Simulation summary

gaseous CoO(OH), name: hydroxooxocobalt by r2SCAN-D4//ωB97X-D3(BJ) (remark: not checked against measurements; the double hybrid and the other functionals disagree) -> vertical ionisation energy (VIE) 10.32 eV
gaseous ZrHCl, name: chlorohydridozirconium by r2SCAN-D4//ωB97X-D3(BJ) (remark: not checked against measurements) -> vertical ionisation energy (VIE) 7.36 eV, adiabatic IE 7.10 eV, VEA 0.87 eV, electron affinity (adiabatic) 0.95 eV, vertical electron detachment energy of the anion 1.13 eV
gaseous Mo(CO)5(PF3), name: pentacarbonyl(trifluorophosphine)molybdenum by B2GP-PLYP-D3(BJ)//ωB97X-D3(BJ) (remark: not checked against measurements) -> vertical ionisation energy (VIE) 8.86 eV, adiabatic IE 8.56 eV, VEA 0.02 eV, electron affinity (adiabatic) 0.60 eV, vertical electron detachment energy of the anion 1.77 eV
gaseous AsCl2(OtBu), name: (tert-butoxy)dichloroarsine by r2SCAN-D4//ωB97X-D3(BJ) (remark: not checked against measurements) -> vertical ionisation energy (VIE) 9.69 eV, electron affinity (adiabatic) 1.53 eV, vertical electron detachment energy of the anion 3.23 eV
gaseous GeCl3(NH2), name: aminotrichlorogermane by B2GP-PLYP-D3(BJ)//ωB97X-D3(BJ) (remark: not checked against measurements) -> vertical ionisation energy (VIE) 10.81 eV, adiabatic IE 9.90 eV, electron affinity (adiabatic) 1.40 eV, vertical electron detachment energy of the anion 3.30 eV
gaseous HfCl(OH)3, name: chlorotrihydroxohafnium by PBE0-D3(BJ)//ωB97X-D3(BJ) (remark: not checked against measurements) -> vertical ionisation energy (VIE) 10.74 eV, adiabatic IE 10.42 eV
gaseous SiI4, name: silicon tetraiodide by CCSD(T)//ωB97X-D3(BJ) -> vertical ionisation energy (VIE) 9.38 eV
gaseous SH(NEtMe), name: (ethylmethylamido)hydridosulfur by r2SCAN-D4//ωB97X-D3(BJ) (remark: not checked against measurements) -> vertical ionisation energy (VIE) 8.76 eV, adiabatic IE 7.45 eV, adiabatic electron affinity EA_ad (anion fragments into a weakly bound complex) 0.45 eV, negative-ion vertical detachment energy (ion made up of loosely held fragments) 2.56 eV
gaseous AlHF2, name: difluorohydridoaluminium by B2GP-PLYP-D3(BJ)//ωB97X-D3(BJ) -> vertical ionisation energy (VIE) 13.14 eV, adiabatic IE 11.83 eV
gaseous Si(iPr)4, name: tetraisopropylsilane by B2GP-PLYP-D3(BJ)//ωB97X-D3(BJ) (remark: not checked against measurements) -> vertical ionisation energy (VIE) 9.00 eV, adiabatic IE 8.16 eV
gaseous AlMe2(OH), name: hydroxodimethylaluminium by r2SCAN-D4//ωB97X-D3(BJ) (remark: not checked against measurements) -> vertical ionisation energy (VIE) 9.51 eV, adiabatic IE 8.92 eV
gaseous Ga(OH), name: hydroxogallium by CCSD(T)//ωB97X-D3(BJ) (remark: not checked against measurements) -> vertical ionisation energy (VIE) 9.76 eV, adiabatic IE 9.67 eV